DFT results

| formula | symmetry | case | theory | remark | result |
|---|---|---|---|---|---|
| ScBi2FeO6 | R3, #146 | biaxial ε∥ = +0.75%, (0001) plane | PET-OMat-S (machine-learned potential) | not the ground state | E_strained − E_unstrained 1.341 meV/atom; direction-averaged in-plane stress σip (positive for tension) 2.054 GPa |
| CdSe | Fm-3m, #225 | [111] axis strained by +3.6%, remaining dimensions unchanged | PET-OMat-S (machine-learned potential) | - | E_strained − E_unstrained 9.024 meV/atom; applied uniaxial stress (σ > 0 for tension) 3.276 GPa |